formula & space group & system & expt. & functional & theoretical E$_{gap}$ [eV] \\
\hline
tantalum indium carbide (Ta$_{2}$InC) & R3m, #160 & - & - & DFT (LDA) & 0.00 \\
10H-SiC & P3m1 & at 12 GPa & SiC (α (hexagonal), P63mc) at ambient pressure: band gap = 3.1 eV & HSEsol & 2.86 \\
Nb-Co-Ni-Al compound NbCoNiAl & F-43m, #216 & +1% strain applied along the [111] axis & - & DFT-HSE06 & 0.00 \\
Y-Hf-Zn compound YHfZn$_{2}$ & P4/mmm, #123 & - & - & DFT-HSE06 & 0.00 \\
scandium copper selenide (ScCuSe$_{2}$) & R-3m, #166 & - & - & optPBE-vdW & 0.94 \\
zirconium tin telluride (ZrSn$_{3}$Te$_{8}$) & P2/m, #10 & - & - & rVV10 & 0.00 \\
Ga$_{4}$AlN$_{4}$Sb & R3m, #160 & - & - & TPSS & 0.00 \\
delafossite YCuO$_{2}$ & R-3m, #166 & - & YCuO2 (phase not stated): optical gap = 3.5 eV & DFT-HSE06 & 3.93 \\
CaSbO2Cl & P21/m & - & - & DFT-HSE06 & 4.40 \\
Ga$_{2}$B$_{6}$N$_{5}$P$_{3}$ & P3m1, #156 & cell parameters taken from Al$_{2}$B$_{6}$N$_{5}$P$_{3}$ & - & DFT-HSE06 & 1.07 \\
marcasite-type ruthenium diarsenide & Pnnm, #58 & - & optical gap = 0.8 eV (300 K, direct, approximate) & DFT (LDA) & 0.41 \\
BiSeO & I4/mmm, #139 & - & - & DFT-HSE06 & 1.04 \\